First-principles data

## ordered SrZr0.25Ti0.75O3 in Im-3m
SevenNet-0+D3(BJ) (machine-learned potential) results
isotropic shear modulus μ (Hill approximation): 98.87 GPa
E_VRH: 249.0 GPa
highest phonon frequency at q = 0 for the cell used in the calculation: 852.3 1/cm
Hill-averaged Poisson ratio: 0.259
longitudinal wave velocity of the polycrystalline aggregate: 7.721 km/s
shear sound speed (polycrystalline): 4.402 km/s